r2SCAN meta-GGA run on MoS₂ (molybdenum disulfide) (space group R3̄m, #166) finished: electronic density of states near the Fermi level (within about 0.4 eV) = 0.438 states/eV per atom
WC run on AuIn (space group P63/mmc) finished: electronic density of states near the Fermi level (within about 0.4 eV) = 0.410 states/eV per atom, c12 = 94.98 GPa, c13 = 82.53 GPa, c44 = 41.54 GPa
r2SCAN meta-GGA run on As₂BaCrNi (space group I4̄m2, #119) (remark: doubtful) finished: electronic density of states near the Fermi level (within about 0.4 eV) = 0.378 states/eV per atom, DOS spin polarization near EF = 78.70 %, maximum local spin moment = 2.839 Bohr magnetons
MGGAC run on ZrTa3AlSn (space group Aem2), 1 + 1 superlattice finished: electronic density of states near the Fermi level (within about 0.4 eV) = 0.582 states/eV per atom
vdW-DF run on CoGeZn (space group Amm2, #38) finished: electronic density of states near the Fermi level (within about 0.4 eV) = 0.579 states/eV per atom
MS-PBEl run on CoRu (space group Pmma, #51) finished: electronic density of states near the Fermi level (within about 0.4 eV) = 1.031 states/eV per atom, DOS spin polarization near EF = 9.53 %, maximum local spin moment = 0.929 Bohr magnetons
r2SCAN meta-GGA run on BiCaPt₂Sb (space group P2₁/m, #11) finished: electronic density of states near the Fermi level (within about 0.4 eV) = 0.432 states/eV per atom
DFT (PBEsol) run on Sb₃Te₂ (space group R3̄m, #166) finished: electronic density of states near the Fermi level (within about 0.4 eV) = 0.537 states/eV per atom